Simulation summary

At the rev-vdW-DF2 level, the fragmentation of surface-bound CH3NH2 into surface-bound CH3 and NH2 on the silicon-terminated (10-11) face of MoSi2 in its hexagonal form shows a C-N distance in the transition state (breaking bond) of 2.11 Å, a magnitude of the transition state's imaginary frequency (rigid slab) of 569 cm-1, a net Bader charge on the adsorbate in the transition state of -0.40 e and a zero-point correction to the forward barrier of -0.15 eV.

At the rev-vdW-DF2 level, CH3C(C)(CH3)NH2(ads) → CH3C(C)CH3(ads) + NH2(ads) on Mo(110) shows a C-N distance in the transition state (breaking bond) of 1.96 Å, a magnitude of the transition state's imaginary frequency (rigid slab) of 433 cm-1, a net Bader charge on the adsorbate in the transition state of -1.05 e and a zero-point correction to the forward barrier of -0.10 eV.